Calculated properties

Y$_{2}$ScGa$_{6}$(10$\bar{1}$0) in P6/mmm, No. 191, 12.7 Å film; HSE06 hybrid DFT; DOS near E$_{F}$ (about ±0.2 eV) 0.398 states/eV per atom